DFT results

Calculations on CdMg4S4Se [I-4m2, #119] (-4.5% biaxial strain in the (110) plane, other dimensions held) with DD-r²SCANH yield a theoretical Eg^dir of 4.903 eV.
With HSE, we obtain for CuAl3N2S2 [P-4m2, #115] a theoretical Eg^dir of 2.081 eV.